Q: What does r2SCAN (on a learned potential's structures, which DFT didn't relax again where its forces were small, with any size correction from that potential's own relaxations) give for BaAc2ZnO5 [I4/mcm] (ion: Cu, by: interstitial, directions: 1)?
A: The Em(Cu_i) is 1.28 eV.

Task: estimate the r2SCAN (on a learned potential's structures, which DFT didn't relax again where its forces were small, with any size correction from that potential's own relaxations) result for Ca3Zr2Ta2N8 [C2/m] (ion: Cu, by: interstitial, directions: 1).
Answer: Em(Cu_i) 5.70 eV

Task: estimate the r2SCAN (on a learned potential's structures, which DFT didn't relax again where its forces were small, with any size correction from that potential's own relaxations) result for double perovskite Sr2YSbO6.
Answer: Em(Cu_i) 1.05 eV

Task: estimate the r2SCAN (on a learned potential's structures, which DFT didn't relax again where its forces were small, with any size correction from that potential's own relaxations) result for Be4B6O12Te [I-43m] (ion: Cu, by: interstitial, directions: 1).
Answer: Em(Cu_i) 2.02 eV

Task: estimate the r2SCAN (on a learned potential's structures, which DFT didn't relax again where its forces were small, with any size correction from that potential's own relaxations) result for ordered Ga0.5Al1.5O3 [R3] (ion: Cu, by: interstitial, directions: 1).
Answer: Em(Cu_i) 1.19 eV

Q: What does r2SCAN (on a learned potential's structures, which DFT didn't relax again where its forces were small, with any size correction from that potential's own relaxations) give for Cd2B3O6 [I-43m] (ion: Cu, by: interstitial, directions: 1)?
A: The Em(Cu_i) is 1.46 eV.

Task: estimate the r2SCAN (on a learned potential's structures, which DFT didn't relax again where its forces were small, with any size correction from that potential's own relaxations) result for pyrochlore Lu2Pt2O7 (ion: Cu, by: interstitial, directions: 1).
Answer: Em(Cu_i) 2.16 eV

Q: What does r2SCAN (on a learned potential's structures, which DFT didn't relax again where its forces were small, with any size correction from that potential's own relaxations) give for AcOF [F-43m] (ion: Cu, by: interstitial, directions: 1)?
A: The Em(Cu_i) is 2.42 eV.

Q: What does r2SCAN (on a learned potential's structures, which DFT didn't relax again where its forces were small, with any size correction from that potential's own relaxations) give for SrO2 [I4/mmm] (ion: Cu, by: interstitial, directions: 1)?
A: The Em(Cu_i) is 0.10 eV.

Task: estimate the r2SCAN (on a learned potential's structures, which DFT didn't relax again where its forces were small, with any size correction from that potential's own relaxations) result for Ca4B6O13 [I-43m] (ion: Cu, by: interstitial, directions: 1).
Answer: Em(Cu_i) 2.12 eV

Q: What does r2SCAN (on a learned potential's structures, which DFT didn't relax again where its forces were small, with any size correction from that potential's own relaxations) give for BaGe4O9 [P-6c2] (ion: Cu, by: interstitial, directions: 1)?
A: The Em(Cu_i) is 1.27 eV.

Task: estimate the r2SCAN (on a learned potential's structures, which DFT didn't relax again where its forces were small, with any size correction from that potential's own relaxations) result for BaSrHf2O6 [I-42m] (ion: Cu, by: interstitial, directions: 1).
Answer: Em(Cu_i) 1.65 eV